DFT results

reaction Ru(tmm)* → Ru(CH2C(CH)CH2)* + H* on Ru(0001) precovered with 11.8 O per nm², 1.02 nm² cell, tmm: trimethylenemethane / RPBE//rev-vdW-DF2 (remark: this method puts whole depositions too far uphill) / reaction energy with each species adsorbed separately: 1.43 eV